DFT results

Q: What does DFT-PBEsol give for Ca3Zn3S5Se [P3m1]?
A: The average electron effective mass is 0.21 m_e.

Q: What does DFT (LDA) give for Cu2ZrTi [P4mm]?
A: The DOS near EF (about ±0.2 eV) is 0.619 states/eV per atom and the mean Fermi velocity ⟨vF⟩ is 4.204 10⁵ m/s.

Task: estimate the PET-MAD-S 1.6 (machine-learned potential) result for SrRa3Te4 [Cmmm].
Answer: lowest zone-centre optic mode frequency (negative when imaginary) 31.70 cm^-1

Q: What does DFT-PBEsol give for Ca2MgH6 [P-3m1] (remark: without LO-TO splitting)?
A: The highest Γ-point phonon frequency is 1365 cm^-1.

Q: What does vdW-DF2 give for PdKRbCl4 [Pmmm] (remark: doubtful)?
A: The hole conductivity effective mass (directional harmonic mean) is 3.006 m_e.

Q: What does DFT-PBEsol give for GaAuHf [F-43m] (remark: doubtful)?
A: The mean electronic dielectric constant ε∞ is 20.57 and the directionally averaged long-wavelength refractive index is 4.536.

Task: estimate the DFT-r2SCAN result for SnGaNi [F-43m].
Answer: heat of formation -0.25 eV atom⁻¹

Q: What does DFT-HSE06 give for GaMg2CsSe4 [I-42m]?
A: The atomic volume is 28.9 A^3/atom.